Computed values

transition-state theory on optB88-vdW//r2SCAN+rVV10 gives the reaction AsH3 → AsH2* + H* (with the H going to the surface's O, opening one of the surface's Si-O bonds) on dried a-SiO₂ with strained, exposed Si sites and 1.4 free OH/nm² (1.45 nm² cell, gas at 10 Pa) (remark: r2SCAN+rVV10 missed its lab check on sticking probabilities; one patch of a glass that a learned potential made; the slab has a lower form) a log10 of the net rate per site in s⁻¹ at 150 °C, ignoring competing reactions of -6.4, a log10 of the net rate per site in s⁻¹ at 250 °C, ignoring competing reactions of -5.0, a log10 of the net rate per site in s⁻¹ at 350 °C, ignoring competing reactions of -3.9 and a log10 of the net rate per site in s⁻¹ at 450 °C, ignoring competing reactions of -3.5.